Calculated properties

When the Sc-vacancy pair (Sc_Zr–V_O) in baddeleyite (ZrO2) (charge +2, spin 1/2, on the O site with 3 Zr at a mean 2.09 Å, about C1 symmetry, nucleus: Zr with 6 O at 2.03 to 2.26 Å, 3.61 Å from the atom with the most spin) is calculated with DD-PBE0 on HSE06 geometries (remark: the isotropic part lacks core polarization), the axial hyperfine parameter b of ⁹¹Zr (defined by A∥ = a + 2b) is -0.31 MHz.
When the dissociation of adsorbed SiH2Cl2 into adsorbed SiHCl2 and adsorbed H on the Si-terminated (011) surface of IrSi (b < a < c setting) precovered with 7.6 Si per nm² (1.57 nm² of surface per periodic cell) is calculated with rev-vdW-DF2 (remark: this method missed its lab check on clean surfaces' barriers; a pose with a barely broken bond is lower; an adsorbed state may be short-lived), the activation barrier for the back reaction starting from separately adsorbed products is 1.12 eV.
We ran transition-state theory with Eckart tunneling on PW6B95-D3(BJ)//ωB97X-D3(BJ) on gas-phase abstraction from Si(OCH3)4 by NH2 to form Si(OCH2)(OCH3)3 and NH3 and found that its log10 k_HPL at 100 °C (k in cm³/molecule/s) is -15.1, its log10 k_HPL at 200 °C (k in cm³/molecule/s) is -14.7, its log10 k_HPL at 300 °C (k in cm³/molecule/s) is -14.4 and its log10 k_HPL at 400 °C (k in cm³/molecule/s) is -14.2.
We ran LAK on r²SCAN geometries on a Zn atom (neighbours O at 1.85, 1.90 and 2.00 Å; nearest metal Zn at 2.82 Å; 2.08 Å from the defect) at an O vacancy (charge +2; the missing O was bonded to 2 Ga and 1 Zn; nearest metals Zn at 2.1 Å, Ga at 2.3 Å, Ga at 2.9 Å, Ga at 3.0 Å and Zn at 3.7 Å) in amorphous InGaZnO_x (In/Ga/Zn molar ratio 1/2/1) (remark: such values missed their lab check; a learned potential made the glass; the sign means little, as η is near 1) and found that its ⁶⁷Zn quadrupolar coupling constant C_Q is 43.5 MHz and its η_Q is 0.83.